Calculated properties

We ran r²SCAN on hexagonal chromium mononitride (space group P-6m2, #187) (lattice fixed to that of MoN) and found that its net magnetization is 0.76 μB/atom.
When trigonal CoPdAu2In (space group P3m1, #156) is calculated with mBEEF (remark: not the ground state), the net magnetization is 0.42 μB/atom.